Computed values

BaAg₂F₈ in I422; MS0 (remark: doubtful); electron effective mass m*: 4.39 mₑ
CaFe2Al3 in P4/mmm; LDA; DOS near E_F (about ±0.2 eV): 1.085 states/eV per atom; spin polarization near the Fermi level: -37.88 %; maximum spin magnetic moment on a single atom: 1.343 Bohr magnetons
TlGaAl₃As₅ in Imm2; HSE06; computed band gap E_g: 1.3 eV
InCu in Pmma; PBEsol; DOS near E_F (about ±0.2 eV): 0.267 states/eV per atom; Fermi-surface average of v_F: 9.800 10⁵ m/s
ordered ZnMnS₁.₅Te₀.₅ in Pm; LDA; formation energy: -0.4 eV/atom
ordered Mg₀.₅Cd₀.₅S₀.₂₅Se₀.₅Te₀.₂₅ in Amm2; PBEsol (remark: doubtful); static dielectric constant κ: 9
Ba₄TeO₃ in Pm3̄m; HSE06 (remark: doubtful: it includes the strain energy of another functional's geometry); formation energy: -1.9 eV/atom
Ta3VRh4 in I4/mmm; PBEsol; DOS near E_F (about ±0.4 eV): 0.880 states/eV per atom; Hill shear modulus: 96.03 GPa; Young's modulus (Voigt–Reuss–Hill average): 256.4 GPa; highest zone-center phonon frequency of the computed cell: 235.2 cm⁻¹; E_mix (ref. VRh and TaRh, both P4/mmm): 11.69 meV per atom; ν_H: 0.335
antimony trifluoride in Cmcm; HSE06+D3; crystal density: 5.049 g/cm3; mean nearest-neighbor separation: 2.080 Å; lattice parameter along the a axis: 3.567 Å; b: 8.582 Å; cell parameter along the c axis: 7.681 Å; mean Sb-site bond distance (CN = 9): 2.483 Å [measured: SbF3 (orthorhombic, Ama2): density = 4.379 g/cm³ (294 K)]
Sc₄S₃O₄ in Amm2; HSE06; computed band gap E_g: 2.7 eV
PtTiCu2 in Cmmm; EAM (force field) (remark: doubtful: it relaxed to a cell whose proportions differ from the given one's by over 8%); average volume per atom: 13 Å³ per atom
Ti₄AlO₂S in P6̄m2; PBEsol; DOS near E_F (about ±0.2 eV): 0.692 states/eV per atom; Hill shear modulus: 99.01 GPa; Young's modulus (Voigt–Reuss–Hill average): 249.9 GPa; elastic stiffness c11: 275.0 GPa; elastic stiffness c12: 97.36 GPa; elastic stiffness c13: 134.5 GPa
V₂Ag₃ in I4/mmm; MACE-MPA-0 (machine-learned potential); formation energy: 0.4 eV/atom
ordered In₀.₅Ga₀.₅Sb₀.₇₅As₀.₂₅ in P3m1; PBEsol; DOS near E_F (about ±0.2 eV): 0.082 states/eV per atom
Hf₃NbC₂N₂ in Pmm2; r2SCAN; average volume per atom: 12 Å³ per atom
NbWCN in Amm2; HISS; average volume per atom: 10 Å³ per atom